DFT results

Crystal & Case & Functional & Remark & log10 r (r in s⁻¹ per free site), from the gas phase at 1 Torr and 400 °C & log10 r (r in s⁻¹ per free site), from the gas phase at 1 Torr and 600 °C & log10 r (r in s⁻¹ per free site), from the gas phase at 1 Torr and 800 °C & log10 r (r in s⁻¹ per free site), from the gas phase at 1 Torr and 1000 °C & log10 of the rate coefficient in s⁻¹ for crossing the barrier out of the adsorbed state at 400 °C & log10 of the rate coefficient in s⁻¹ for crossing the barrier out of the adsorbed state at 600 °C \\
\hline
Si(001)-(2×1)-H surface with the in-plane lattice strained +3.0% from its unstrained value & reaction PH3(g) + H* → PH2* + H2(g) (exchange with a surface group; the two bonds swap partners) at a surface Si atom, surface cell area 2.51 nm² & transition-state theory on ωB97M-V//r2SCAN+rVV10 & not checked against measurements & -14.2 & -10.2 & -7.6 & -5.9 & -7.0 & -2.6 \\